freestanding ZrO2 membrane with (101) faces and 8 cation layers, derived from the tetragonal P42/nmc polymorph, Miller indices referred to a 3.6 × 3.6 × 5.2 Å cell, 4 H2O adsorbed per 45 Å² surface cell on each side by r²SCAN on r²SCAN+rVV10 geometries (remark: the same calculation in r2SCAN+rVV10 missed its lab check) => surface energy (mean of both faces, relative to the crystal and free H2O at 0 K) -0.32 J/m2, energy change from the bare film (per H2O taken up, negative if favorable) -1.109 eV
glassy InGaZnO4, O atom (bonded to 1 In, 1 Ga and 1 Zn; 3.23 Å from the defect) at an O vacancy (charge +2; the missing O was bonded to 3 In; nearest metals In at 2.1 Å, In at 2.2 Å, In at 2.2 Å, Zn at 3.0 Å and In at 3.2 Å) by LAK on r²SCAN geometries (remark: such values missed their lab check; a learned potential made the glass) => quadrupole coupling C_Q of ¹⁷O 4.81 MHz